Computed values

When the (100) face of Hf5CN4 (No. 12) (slab thickness = 13.9 Å) is calculated with HSEsol (remark: doubtful: it includes the strain energy of another functional's geometry), the surface energy σ is 2.83 J m⁻².

When the (10-10) face of Zn2Ni2Ge (No. 164) (slab thickness = 13.6 Å) is calculated with BEEF-vdW (remark: doubtful: it includes the strain energy of another functional's geometry), the surface energy σ is 1.41 J m⁻².

When the (110) face of Ga2Ir3La3 (No. 63) (slab thickness = 7.8 Å) is calculated with mBEEF (remark: doubtful: it includes the strain energy of another functional's geometry), the surface energy σ is 1.07 J m⁻².

When the (110) surface of Rh2ZnGe (P4/mmm) (4.2 Å film) is calculated with SevenNet-l3i5 (machine-learned potential), the surface energy σ is 0.96 J m⁻².

We ran PET-MAD-S 1.6 (machine-learned potential) on the (10-10) face of Al3ZnMg3 (No. 176) (slab thickness = 13.7 Å) and found that its surface energy σ is 0.93 J m⁻².

When the (100) face of InBaP (No. 62) (slab thickness = 11.4 Å) is calculated with r2SCAN+SOC (remark: doubtful: it includes the strain energy of another functional's geometry), the surface energy σ is 0.81 J m⁻².

When the (100) face of SnGa8 (No. 139) (slab thickness = 8.7 Å) is calculated with LDA, the surface energy σ is 0.59 J m⁻².

When the (110) face of L21 AlCu2Mn (slab thickness = 4.1 Å) is calculated with GGA-PBEsol, the surface energy σ is 1.76 J m⁻².

We ran optPBE-vdW on the (010) face of AlGa2BAs4 (No. 8) (slab thickness = 3.8 Å) (remark: doubtful: it includes the strain energy of another functional's geometry) and found that its surface energy σ is 0.55 J m⁻².

We ran r²SCAN on the (110) face of ZnTlLiSe2 (No. 12) (slab thickness = 11.6 Å) and found that its surface energy σ is 0.45 J m⁻².

When the (10-10) face of PdBaO3 (No. 186) (slab thickness = 14.7 Å) is calculated with r2SCAN+D3(BJ), the surface energy σ is 0.71 J m⁻².

When the (110) face of Pt5Ti3 (No. 123) (slab thickness = 11.7 Å) is calculated with optPBE-vdW (remark: doubtful: it includes the strain energy of another functional's geometry), the surface energy σ is 1.60 J m⁻².

We ran r²SCAN on the (10-11) surface of CaMg2P2O8 (P-3) (3.8 Å film) and found that its surface energy σ is 0.57 J m⁻².

We ran r²SCAN on the (11-20) surface of BaAuZnIn (R3m) (6.8 Å film) and found that its surface energy σ is 0.63 J m⁻².

We ran HSE on the (111) face of In2Zr6N (No. 225) (slab thickness = 20.6 Å) (remark: doubtful: it includes the strain energy of another functional's geometry) and found that its surface energy σ is 1.69 J m⁻².

When the (100) face of anti-K2NiF4-type K4OBr2 (slab thickness = 12.8 Å) is calculated with HSEsol+SOC (remark: doubtful: it includes the strain energy of another functional's geometry), the surface energy σ is 0.20 J m⁻².

When the (110) surface of Ga2AsBi (I-42d) (19.1 Å film) is calculated with SevenNet-l3i5 (machine-learned potential), the surface energy σ is 0.39 J m⁻².

When the (110) face of NiMoNb2 (No. 123) (slab thickness = 6.8 Å) is calculated with r²SCAN, the surface energy σ is 2.40 J m⁻².

We ran GGA-PBEsol on the (100) surface of CdHg4Se3Te2 (Imm2) (4.5 Å film) and found that its surface energy σ is 0.17 J m⁻².

When the (110) surface of VCrFeSi (F-43m) (6.0 Å film) is calculated with SevenNet-0 (machine-learned potential), the surface energy σ is 2.20 J m⁻².

We ran HSE on the (110) face of PdPtCa2 (No. 225) (slab thickness = 9.7 Å) (remark: doubtful: it includes the strain energy of another functional's geometry) and found that its surface energy σ is 0.78 J m⁻².

We ran r²SCAN on the (11-20) face of VTaB4 (No. 191) (slab thickness = 7.6 Å) and found that its surface energy σ is 2.79 J m⁻².

We ran r²SCAN on the (110) face of PdRhSc2 (No. 123) (slab thickness = 6.8 Å) and found that its surface energy σ is 1.46 J m⁻².

We ran GGA-PBEsol on the (110) surface of TiRhAs (F-43m) (8.2 Å film) and found that its surface energy σ is 1.93 J m⁻².

We ran HSE12s on the (100) face of PdMnP (No. 129) (slab thickness = 7.3 Å) (remark: doubtful: it includes the strain energy of another functional's geometry) and found that its surface energy σ is -0.16 J m⁻².

We ran optB88-vdW on the (110) face of Ir2HfSc (No. 123) (slab thickness = 11.0 Å) (remark: doubtful: it includes the strain energy of another functional's geometry) and found that its surface energy σ is 1.97 J m⁻².

We ran r2SCAN+D3(BJ)-ATM on the (101) face of Ga4V2Sc (No. 139) (slab thickness = 8.0 Å) (remark: doubtful: it includes the strain energy of another functional's geometry) and found that its surface energy σ is 1.88 J m⁻².

When the (100) face of Ni2Pd13 (No. 2) (slab thickness = 9.3 Å) is calculated with MEAM (force field), the surface energy σ is 1.71 J m⁻².

When the (110) face of Fe2CsSe3 (No. 63) (slab thickness = 22.1 Å) is calculated with r²SCAN (remark: doubtful: it includes the strain energy of another functional's geometry), the surface energy σ is 0.09 J m⁻².

When the (11-20) face of Al4InP4As (No. 160) (slab thickness = 4.0 Å) is calculated with PET-OMAD-S+D3(BJ) (machine-learned potential), the surface energy σ is 0.99 J m⁻².

When the (110) face of ordered AlP0.5As0.5 (No. 122) (slab thickness = 9.8 Å) is calculated with GGA-PBEsol, the surface energy σ is 0.90 J m⁻².

We ran HISS+SOC on the (11-20) face of CsO3Br (No. 160) (slab thickness = 12.9 Å) (remark: doubtful: it includes the strain energy of another functional's geometry) and found that its surface energy σ is 0.15 J m⁻².